Within DFT-HSE06, the (100) facet of orthorhombic V$_{4}$WRu in No. 65 (10.5 Å thick film) (remark: doubtful: it includes the strain energy of another functional's geometry) is found to have a surface energy γ of 3.28 J/m^2. Within r2SCAN+SOC, the (100) facet of orthorhombic TiTa in No. 65 (9.3 Å thick film) (remark: doubtful: it includes the strain energy of another functional's geometry) is found to have a surface energy γ of 2.22 J/m^2. Within DFT-r2SCAN, P at the Cu position in spinel GeCu$_{2}$O$_{4}$ in No. 141 (1/8 substitution) is found to have a unit cell dimension a of 5.693 Å, a cell length c of 8.848 Å, an average nearest-neighbor distance at the 4-coordinate dopant site of 1.715 Å and a change in average atomic volume of -5.945 %. hexagonal Zr$_{5}$AlSb$_{3}$ in No. 193 was studied in DFT-PBEsol, where its density of states N(E) averaged over approximately E$_{F}$ ± 0.4 eV equals 0.480 states/eV per atom. The (010) surface of LaPd8In2 in P-1 (18.5 Å film) was studied in N12, where its workfunction equals 4.24 eV. The (100) surface of Ag2CuSnSe4 in I-42m (5.7 Å film) was studied in BEEF-vdW, where its density of states N(E) averaged over approximately E$_{F}$ ± 0.2 eV equals 0.549 states/eV per atom. Within optB86b-vdW, Cl at the S position in trigonal ordered Sn$_{0.6}$Ge$_{0.4}$S$_{0.4}$Se$_{1.6}$ in No. 164 (1/6 substitution) (remark: doubtful: it includes the strain energy of another functional's geometry) is found to have a substitutional energy of -0.39 eV. Within HSE06+D3, a 2D form of monoclinic ordered ZrSe$_{1.5}$Te$_{0.5}$ in No. 12 (1-layer slab) is found to have a theoretical min. direct gap of 0.711 eV. Cu substituting for Ag in Ag4Zn in C2/m (1 in 24) was studied in DFT-r2SCAN, where its density of states N(E) averaged over approximately E$_{F}$ ± 0.4 eV equals 0.263 states/eV per atom. rhombohedral RbNaLiAsCl$_{6}$ in No. 146 was studied in DFT-r2SCAN (remark: doubtful), where its orientationally averaged effective hole mass (harmonic average) equals 5.319 m_e. The (11-20) facet of rhombohedral Ti$_{2}$Fe$_{3}$Sb$_{2}$ in No. 160 (10.4 Å thick film) was studied in DFT-r2SCAN, where its surface energy γ equals 1.97 J/m^2. Within vdW-DF2, the (010) facet of monoclinic SnGe$_{5}$ in No. 11 (hydrogen-terminated film, 4.1 Å thick) is found to have an electron affinity χ of 3.72 eV.